Simulation summary

| Compound | Space group | Case | Method | Remark | Result |
|---|---|---|---|---|---|
| a-SiO2 with a surface OH coverage of 4.1 per nm² | - | bis(ethylcyclopentadienyl)ruthenium adsorbed on a full inhibitor layer of pivalic acid (bound by tBuCOOH + OH* → C5H9O2* + H2O; 2.8 per nm²), less one molecule per cell,, 1.45 nm² slab cell, gas phase at 10 Pa | transition-state theory on r2SCAN+rVV10 | not checked against measurements; one patch of a glass that a learned potential made; the slab has a lower form; with estimated vibrations | log10 of the fractional coverage of physisorbed or chemisorbed intact molecules in equilibrium with the gas at 250 °C, not counting reactions -6.0 |
| threefold-coordinated Si atom with one dangling bond and three O neighbours, near the interface between SiO2 and Si(110) | - | 4.3 Å into the amorphous SiO2 from interface 2, total charge 0, reaction: Si• + H2 → Si-H + H | r2SCAN+rVV10 | one path at one site in one model; the products have a lower arrangement; the same calculation in HSE06 missed its lab check | Ea,rev 0.05 eV |
| rhombohedral GeTe | - | interstitial Co | r2SCAN+rVV10 | - | Q_Bader(Co), q = +1 0.29 e; Q_Bader(Co), q = -1 -0.16 e |
| interstitial O in a stack of orthorhombic Hf0.5Zr0.5O2 between TiN(111) electrodes with 5.6 more O per nm² | - | 7.5 Å from the electrode's outer plane at interface 1, in the orthorhombic Hf0.5Zr0.5O2, 6.3×10¹³ per cm² | LAK | one site in one model | Bader electrons gained by the electrode from the defect -0.79; net Bader charge of the O atom -1.35 e |
| lone Au ad-atom on Pt(111) | - | - | r2SCAN+rVV10 | this method missed its lab check on metal adatoms; the program warned about an electronic state | ΔE_ads from the free atom (negative = exothermic) -3.359 eV |
| Ag | Fm-3m | hop of a single Zr impurity into an adjacent Ag vacancy, jump vector (0, 0.5, 0.5) in fractional coordinates, jump length 2.9 Å | PBEsol + a wind-force scattering model | the same calculation in r2SCAN missed its lab check; may depend on the cell's size | electromigration wind-force coefficient K, Z*_wind × ρ, with j parallel to the jump vector (negative = force in the direction of electron flow) -557 μΩ-cm |
| CNH2(ads) → NH2(ads) + C(ads) on Mo(111) | - | - | harmonic transition-state theory on RPBE//rev-vdW-DF2 | a lower minimum than the products' lies just after the saddle | log10 of the reverse rate constant in s⁻¹ at 300 °C, per site at unit coverages 0.4 |
| gas-phase reaction Rh(dmap)3 → Rh(dmap)2 + dmap | - | dmap: 1-dimethylamino-2-propoxo | a collision-limit estimate on ωB97M-V//PBE0-D3(BJ) | not checked against measurements | maximum possible log10 k∞ at 200 °C, k∞ in s⁻¹ 0.9; maximum possible log10 k∞ at 300 °C, k∞ in s⁻¹ 4.7; maximum possible log10 k∞ at 400 °C, k∞ in s⁻¹ 7.4 |
| alpha-O2Te | P41212 | Si atom occupying a Te lattice site | r2SCAN with HSE06 band edges | such peaks were too low in GaN | luminescence band maximum for radiative capture of a hole by the defect with charge -2 2.00 eV |
| fully passivated Ge(100)-2×1 with one OH on each dimer atom along one side of the row and one H on each along the other | - | band of the O-H stretch of OH bonded to Ge and Hf (one mode per cell) at the reacting site after the step O-H* + HfCl4 → O-HfCl3* + HCl, cell area 1.3 nm² | PBEsol | the product may have lower forms | mean length of the bonds involved in the stretch 0.987 Å |
| a-In–Ga–Zn–O with cation ratio In:Ga:Zn = 1:1:4 | - | O atom (bonded to 1 In and 3 Zn; 2.82 Å from the defect) at an O vacancy holding one H (charge -1; as H on metal; the missing O was bonded to 1 In and 3 Zn; nearest metals Ga at 1.5 Å, In at 1.8 Å, Zn at 2.5 Å, Zn at 2.6 Å and Zn at 3.3 Å) | LAK on r2SCAN geometries | such values missed their lab check; a learned potential made the glass; metals trap two of the electrons, and in HSE06 such forms are almost never as stable as charge +1 | C_Q(¹⁷O) -1.82 MHz |
| second transition state in the aqueous cleavage of the Zn-O bond of Zn(OH)(H2O)2-OSn(OH)3 (a cluster model of an oxide of In, Ga, Zn or Sn, such as IGZO or ITO) by H2O2 (keeping its O-O bond) | - | 3 further explicit waters, etchant at 1 mol/L, a path on which the metal first binds the new group; at this point: 2 Zn-O bonds break | ωB97M-V/SMD//B3LYP-D4 | - | Zn(central)–O(leaving) Wiberg index 0.03; central Zn atomic charge (IAO) 1.55 e; partial charge on the leaving oxygen from intrinsic atomic orbital analysis -0.91 e |